First-principles data

Calculations on AgTl5 (space group I4/mcm) with PBEsol yield a compression modulus of 38 GPa.
Calculations on Ta2HfVC3 (space group Cm) with PET-OMat-S (machine-learned potential) yield a compression modulus of 218 GPa.
Calculations on KSnH (space group P21/m) with PET-OMat-S (machine-learned potential) yield a compression modulus of 13 GPa.
With PBEsol, we obtain for Co2NiTi (space group P4/mmm, #123) (fixed TiRhCo2 cell) a compression modulus of 159 GPa.
With SevenNet-0 (machine-learned potential), we obtain for YLaNa2S4 (space group P2/m, #10) a compression modulus of 42 GPa.
With PET-OMat-S (machine-learned potential), we obtain for Al3PdRh2Zr3 (space group P-62m, #189) a compression modulus of 135 GPa.
With MACE-MPA-0 (machine-learned potential), we obtain for Lu3SiN (space group Cmcm, #63) a compression modulus of 113 GPa.
Calculations on AlNiGe (space group F-43m, #216) with PBEsol yield a compression modulus of 133 GPa.
Calculations on Cu2Ni (space group Cmcm, #63) with EAM (force field) yield a compression modulus of 133 GPa.
With PBEsol, we obtain for Sc5AsTe4 (space group Immm, #71) a compression modulus of 73 GPa.
With PET-OMat-S (machine-learned potential), we obtain for Sn3Ge7Si2 (space group Cm, #8) a compression modulus of 52 GPa.
With r²SCAN, we obtain for SrAuBi (space group P-6m2) a compression modulus of 47 GPa.
Calculations on YSc2Pd3 (space group P4/mmm) with PET-OMat-S (machine-learned potential) yield a compression modulus of 101 GPa.
With EAM (force field), we obtain for Mo6Ta (space group Fmmm, #69) a compression modulus of 254 GPa.
Calculations on Al6Ga2Ir (space group P-62m, #189) with HSE06 yield a compression modulus of 93 GPa.
With PET-MAD-S 1.6 (machine-learned potential), we obtain for CdPb4SSe4 (space group I4/m) a compression modulus of 49 GPa.
With PBEsol, we obtain for HfNi6Ge4 (space group P-6m2, #187) a compression modulus of 186 GPa.
With MEAM (force field), we obtain for Fe3Mn (space group R-3m, #166) a compression modulus of 165 GPa.
With MACE-MPA-0 (machine-learned potential), we obtain for ZnSiO3 (space group R3c, #161) a compression modulus of 224 GPa. In the lab, ZnSiO3 (clinopyroxene P21/c) shows a bulk modulus of 68 GPa (high-pressure phase).
With SevenNet-l3i5 (machine-learned potential), we obtain for VAlO4 (space group Cmcm, #63) a compression modulus of 98 GPa.
With PET-OMAD-S (machine-learned potential), we obtain for Cd2ZrSb (space group I-4m2, #119) (fixed ZrZn2Sb cell) a compression modulus of 183 GPa.
Calculations on HfFeMnSi2 (space group I-4m2, #119) with r²SCAN (remark: doubtful) yield a compression modulus of 150 GPa.
Calculations on CdHg2SeTe2 (space group P3m1, #156) with r²SCAN yield a compression modulus of 43 GPa.
With HSE06, we obtain for In2AuNi5 (space group I4/mmm, #139) (fixed CoNi5In2 cell) (remark: doubtful: it relaxed to a cell whose proportions differ from the given one's by over 8%) a compression modulus of 163 GPa.